Calculated properties

crystal, space group, case, theory, remark, result, measured
rhombohedral WS2, -, uniaxially strained by -0.8% along [1-100], HLE17, -, computed band-gap energy 1.4 eV, "unstrained WS2 (3R, R3m): optical gap = 2.07 eV"
Ca2CdRbCsO4, #8, -, PBEsol, -, formation enthalpy -1.8 eV per atom, -
La3CuNi, Cmcm, -, HSE12s, -, computed band-gap energy 0.0 eV, -
TiNb2MoN4, Pmm2, -, r2SCAN, -, volume per atom 10 A^3/atom, -
AlGaZn2Y, #44, -, r2SCAN, -, DOS near EF (about ±0.2 eV) 0.189 states/eV per atom; ħω_p (directional average) 4.422 eV; direction-averaged ρλ 22.75 10⁻¹⁶ Ω m², -
Ti2Se, #194, -, RPA@r2SCAN, -, formation enthalpy -0.8 eV per atom, -
PbO2, #58, at 4.5 GPa, HISS, -, computed Eg (direct) 1.800 eV, -
Sn3Pb2Si3, Amm2, at 2 GPa, r2SCAN, -, volume per atom 29 A^3/atom, -
Cs8AsPI2, #12, -, LDA, -, isotropic shear modulus μ (Hill approximation) 3.44 GPa; VRH-averaged elastic modulus E 9.28 GPa; highest phonon frequency at q = 0 for the cell used in the calculation 188.2 1/cm; Hill-averaged Poisson ratio 0.349; longitudinal wave velocity of the polycrystalline aggregate 1.974 km/s; polycrystalline transverse sound velocity 0.950 km/s, -
Pb5C3Ge2, #119, -, PET-OMat-S (machine-learned potential), without LO-TO splitting, ω_max(Γ) 455 1/cm, -
Zn2GeSiP4, #121, -, HSE06, -, electron effective mass m* 0.20 m₀, -
ScAl2N3, Imm2, -, PET-OMat-S+D3(BJ) (machine-learned potential), -, formation enthalpy -1.5 eV per atom, -